DFT results

HSE run on oxygen vacancy with N added, close to the interface between SiO2 and Si(001) (model 3), 0.4 Å deep in a-SiO2, measured from interface 1 (remark: one site in one model; the defect moves or rebonds away from this site; not checked against measurements) finished: N binding energy at fixed charge state q = +1 (free-atom reference, positive = bound) = 9.60 eV, N binding energy with respect to the isolated atom, Fermi energy at the valence-band edge of Si (positive if binding is favourable) = 7.05 eV, N binding energy with respect to the isolated atom, Fermi energy at the centre of the Si band gap (positive if binding is favourable) = 6.49 eV